Within r²SCAN-L, PuSi3 (space group P4/mmm) (remark: doubtful: it includes the strain energy of another functional's geometry) is found to have a ΔH_f of -0.30 eV/atom.